Calculated properties

1. Mo4C3Si in Pmm2, neutral N interstitial, 32-atom cell, from the pure elements: PBEsol ΔE_f 1.62 eV
2. ScIr6Si4 in P-6m2, #187, neutral iridium vacancy (11-fold site), 33-atom supercell, elemental reference states: vdW-DF-cx (remark: doubtful: it includes the strain energy of another functional's geometry) ΔE_f 1.88 eV